Simulation summary

Within r²SCAN + T-matrix and Boltzmann transport, interstitial O in 3C-SiC in F-43m (neutral, 1e20 defects/cm³) (remark: this method missed its lab check; rough, as an atom is too loosely held to be harmonic) is found to have a lattice thermal conductivity at 300 K (free paths limited by boundaries to 20 nm) of 31.9 W/(m K), a lattice thermal conductivity at 300 K (free paths limited by boundaries to 100 nm) of 74.1 W/(m K) and a lattice thermal conductivity at 300 K (free paths limited by boundaries to 1000 nm) of 136 W/(m K).